DFT results

- Mn3Fe2Pt (P3m1): revTPSS (remark: not the ground state) N(E) within ~0.2 eV of E_F 1.039 states/eV per atom, spin polarisation in the vicinity of the Fermi level -55.89 %, maximum site-projected spin moment 3.496 μ_B
- W2CoPt2Si4 (P3m1), at the lattice parameters of W2CoNi2Si4: DFT (r2SCAN) N(E) within ~0.2 eV of E_F 0.368 states/eV per atom
- Ta2SiC (P63/mmc), at the lattice parameters of Zr2SiC: LAK N(E) within ~0.2 eV of E_F 0.368 states/eV per atom
- AgCu2I4 (P-42m): hybrid DFT (HSE06) N(E) within ~0.2 eV of E_F 0.589 states/eV per atom
- hexagonal close-packed Lu, -1.5% [11-20] uniaxial strain: vdW-DF2 N(E) within ~0.2 eV of E_F 1.802 states/eV per atom, mean Fermi velocity ⟨v_F⟩ 2.787 10⁵ m/s, strain energy 1.744 meV per atom, uniaxial stress (+ tensile, − compressive) -1.162 GPa
- Ca2NiCu3Ga4 (P-4m2): hybrid DFT (HSE06) (remark: doubtful) N(E) within ~0.2 eV of E_F 0.349 states/eV per atom
- UAu2Ge2 (I4/mmm): r2SCAN+SOC (remark: not the ground state) N(E) within ~0.2 eV of E_F 0.443 states/eV per atom, maximum site-projected spin moment 2.577 μ_B, maximum on-site orbital magnetic moment (absolute value) 1.379 μ_B
- V2CO (P63/mmc), +1.2% [0001]/[1-100] shear strain: r2SCAN+D3(BJ) N(E) within ~0.2 eV of E_F 0.547 states/eV per atom, strain energy 0.447 meV per atom, τ 1.322 GPa
- ordered InTe0.5S0.5 (P4/mmm): r2SCAN+SOC N(E) within ~0.2 eV of E_F 0.354 states/eV per atom, mean Fermi velocity ⟨v_F⟩ 9.156 10⁵ m/s
- Zr5TaSi4 (P4/m), +1.2% isotropic strain within the (001) plane: BEEF-vdW N(E) within ~0.2 eV of E_F 0.651 states/eV per atom
- VCu (P4/mmm), at the lattice parameters of VRh: M11-L N(E) within ~0.2 eV of E_F 1.330 states/eV per atom, mean Fermi velocity ⟨v_F⟩ 2.728 10⁵ m/s
- Sr2HfTiSe6 (P4mm), pressure: 1 GPa: DFT-PBEsol N(E) within ~0.2 eV of E_F 0.175 states/eV per atom
- Pt2Co2GeSi3 (Pm): DFT (LDA) N(E) within ~0.2 eV of E_F 0.238 states/eV per atom
- Ta4N5 (I4/m), -1.5% [100] uniaxial strain: DFT (r2SCAN) N(E) within ~0.2 eV of E_F 0.159 states/eV per atom, strain energy 4.237 meV per atom, uniaxial stress (+ tensile, − compressive) -7.956 GPa
- SiGe3C (Imm2): DFT-PBEsol N(E) within ~0.2 eV of E_F 0.052 states/eV per atom
- Nb3C4 (Immm), at the lattice parameters of Nb3B4: rMS-RPBEl N(E) within ~0.2 eV of E_F 0.410 states/eV per atom